Calculated properties

DFT (r2SCAN) predicts that Cu4GaSn (space group Cmcm) has a states at Fermi level with spin-orbit coupling of 0.29 per eV per atom.
DFT (r2SCAN) gives Rh4HfY3 (space group P4/mmm, no. 123) a states at Fermi level with spin-orbit coupling of 0.51 per eV per atom and a cohesive energy with spin-orbit coupling of 5.80 eV/atom.
DFT (r2SCAN) predicts that UCr2Ag2Se6 (space group C2/m, no. 12) has a states at Fermi level with spin-orbit coupling of 0.24 per eV per atom.
DFT (r2SCAN) predicts that Sn4Na9 (space group P63/mmc, no. 194) has a states at Fermi level with spin-orbit coupling of 0.30 per eV per atom.
DFT (r2SCAN) predicts that RuPaB4 (space group Cmmm, no. 65) has a states at Fermi level with spin-orbit coupling of 0.40 per eV per atom.
DFT (r2SCAN) predicts that Ir4RhV (space group Cmmm, no. 65) has a states at Fermi level with spin-orbit coupling of 0.62 per eV per atom and a cohesive energy with spin-orbit coupling of 6.24 eV/atom.
DFT (r2SCAN) predicts that TlSr2Si2 (space group Cmmm, no. 65) has a states at Fermi level with spin-orbit coupling of 0.41 per eV per atom.
r2SCAN+rVV10 gives CsAmS2 (space group R-3m) a states at Fermi level with spin-orbit coupling of 0.59 per eV per atom.
DFT (r2SCAN) predicts that Ga2PtLa8 (space group C2/m, no. 12) has a states at Fermi level with spin-orbit coupling of 0.80 per eV per atom.
DFT (r2SCAN) predicts that Zn3PtY3 (space group Imm2, no. 44) has a states at Fermi level with spin-orbit coupling of 0.74 per eV per atom and a cohesive energy with spin-orbit coupling of 3.75 eV/atom.
DFT (r2SCAN) gives PtPdRh (space group P3m1, no. 156) a states at Fermi level with spin-orbit coupling of 1.31 per eV per atom.
r2SCAN+rVV10 predicts that NiVTe2 (space group Cmce) has a states at Fermi level with spin-orbit coupling of 0.29 per eV per atom.